Calculated properties

Sc2CuAg3Al6 [P-6m2] was studied in PET-OMAD-S (machine-learned potential) (remark: doubtful: the cell and its end members may not have kept one structure), where its mixing enthalpy with respect to P6/mmm ScCu2Al3 and P6/mmm ScAg2Al3 equals 7.201 meV per atom.